compound	system	method	result
HCl-modified monoclinic HfO<sub>2</sub>(-111) (0.8 HCl/nm², starting from the bare surface)	recoil ejection of Cl from the surface, kick along the outward normal to the Cl atom, which has 3 Cl-Hf bonds to the surface and is outermost, 1.31 nm² cell at 0 K, one trajectory after a recoil of 6.194 eV	r2SCAN molecular dynamics	rise of the Cl (at 8.8 fs) 0.50 Å; rise of the Cl (at 19.3 fs) 1.06 Å; rise of the Cl (at 29.8 fs) 1.57 Å; rise of the Cl (at 40.3 fs) 2.03 Å; rise of the Cl (at 52.3 fs) 2.53 Å
initially bare Pt(111), then modified (added Cl: 1.2 per nm²)	recoil ejection of Cl from the surface, kick along the outward normal to the Cl atom, which has 3 Cl-Pt bonds to the surface and is outermost, 0.80 nm² cell at 0 K, one trajectory after a recoil of 3.014 eV	r2SCAN molecular dynamics	rise of the Cl (at 14.49 fs) 0.57 Å; rise of the Cl (at 27.71 fs) 1.01 Å; rise of the Cl (at 47.81 fs) 1.53 Å; rise of the Cl (at 73.92 fs) 2.03 Å; rise of the Cl (at 105.18 fs) 2.50 Å